## C15 CaAl2
PBEsol results
density of electronic states g(E) within roughly 0.2 eV on either side of the Fermi level: 0.454 states/eV per atom

## FeCo2NiB2 (Cm)
PBEsol results
density of electronic states g(E) within roughly 0.2 eV on either side of the Fermi level: 1.059 states/eV per atom
spin polarisation near the Fermi level: -45.49 %
maximum local spin moment: 1.864 μ_B

## Sr2TiNbO6 (P4/mmm), -3% isotropic strain within the (001) plane
WC results
density of electronic states g(E) within roughly 0.2 eV on either side of the Fermi level: 0.197 states/eV per atom

## PbZnSiS4 (R3m), at 1.5 GPa
PBE+D3(BJ) results
lattice parameter a: 3.513 Å
cell parameter along the c axis: 41.64 Å
ρ_calc: 4.800 g/cc
mean nearest-neighbour distance: 2.404 Å
d_min(Pb–first shell): 2.618 Å
first-shell Pb bond distance (max.): 2.618 Å

## Ba3Fe2O5 (Immm)
PBE+U results
magnetic moment: 0.00 μB/atom

## Nb3VO8 (C222)
PBEsol results
volume per atom: 11.3 Å³/atom

## ordered Hf0.25Ti0.5Zr0.25O2 (Pmmm)
optB88-vdW+U results
calculated band-gap energy: 2.46 eV

## Cu3AsSe4 (I-42m), +1.5% biaxial strain in the (100) plane, other dimensions held
PBE results
mean nearest-neighbour distance: 2.446 Å
d_min(Se–first shell): 2.431 Å
first-shell Se bond distance (max.): 2.529 Å

## TiTaRuAl (P4mm)
PET-OMat-S (machine-learned potential) results
Hill-averaged shear modulus GH: 64.68 GPa
polycrystalline Young's modulus (Hill): 170.3 GPa
second-order elastic constant C11: 298.5 GPa
second-order elastic constant C12: 82.48 GPa
second-order elastic constant C13: 129.6 GPa
second-order elastic constant C33: 159.7 GPa

## SnZnSSe (P-6m2)
LDA results
calculated band-gap energy: 1.25 eV

## TiNbSi2 (R-3m)
PBE results
density of electronic states g(E) within roughly 0.2 eV on either side of the Fermi level: 0.594 states/eV per atom
Fermi-surface average of vF: 3.577 10⁵ m/s

## LuYTa2O8 (C2)
LDA results
mh* (harmonic average over directions): 1.789 m0